DFT results

As measured, Sn (Fd-3m) has a bulk modulus of 42.5 GPa (semiconducting form). WC gives alpha-elemental tin (space group Fd$\bar{3}$m) a bulk modulus of 42 GPa. DFT (PBE) predicts that yttrium gallium aluminum nitride (YGaAl$_{2}$N$_{4}$) (space group P3m1) (-2% uniaxial strain along [0001]) (remark: without LO-TO splitting) has a top optical phonon of 798 cm⁻¹.